DFT results

compound, method, remark, valence-band offset (film minus the substrate) [eV], conduction-band offset (film minus the substrate) [eV], experimental value
4H SiC(11-20) on top of SnNb2O6(100), r2SCAN+rVV10 with HSE06 band edges, -, 0.246, 0.907, -
MgCl2(0001) on top of MoO3(100), r2SCAN+rVV10 with HSE06 band edges, -, 0.601, 4.40, -
cubic GeTe(100) on top of PtP2(100), r2SCAN+rVV10 with HSE06 band edges, -, 0.859, -0.617, -
"Si(100) on top of ZnO(10-10), lattice match 4", r2SCAN+rVV10 with HSE06 band edges, -, 2.42, 1.01, "the interface of ZnO with Si: valence band offset 3.37 eV (Si's edge is the higher, film, B-doped hydrogenated microcrystalline Si on Al-doped ZnO, corrected for band bending, hard X-ray photoelectron spectroscopy)"
KMgF3(100) on top of NaCl(100), r2SCAN+rVV10 with HSE06 band edges, -, -2.25, 0.860, -
BeO(10-10) on top of CaGa4O7(100), r2SCAN+rVV10 with HSE06 band edges, -, -1.10, 4.01, -
F-43m CdS(100) on Fm-3m PbS(100), r2SCAN+rVV10 with HSE06 band edges, -, -1.46, 0.203, -
"AgBr(110) on top of SiB3(110), lattice match 2", r2SCAN+rVV10 with HSE06 band edges, -, -0.322, -0.568, -
R-3 SbI3(0001) on Fm-3m PbF2(111), r2SCAN+rVV10 with HSE06 band edges, -, 1.07, -2.17, -
NaF(100) on top of 4H SiC(10-10), r2SCAN+rVV10 with HSE06 band edges, -, -4.11, 1.58, -
Bi2Te3(0001) on top of BaAl2O4(0001), r2SCAN+rVV10 with HSE06 band edges, -, 1.37, -4.00, -
P-1 HfZrO4(110) [baddeleyite (110)] on P63/m PrBr3(11-20), r2SCAN+rVV10 with HSE06 band edges, 4f levels left out, 1.03, 2.08, -
MgO(100) on top of TiNiSn(100), r2SCAN+rVV10 with HSE06 band edges, -, -2.76, 3.33, -
P63/mmc WS2(0001) on Pnnm OsAs2(001), r2SCAN+rVV10 with HSE06 band edges, -, -0.161, 0.0887, -
"hexagonal GaN(10-10) on top of SeO2(100), lattice match 2", r2SCAN+rVV10 with HSE06 band edges, -, 3.34, 1.52, -
P63mc GaN(10-10) on Pmc21 AlGaN2(010) [wurtzite (10-10)], r2SCAN+rVV10 with HSE06 band edges, -, 0.417, -0.773, -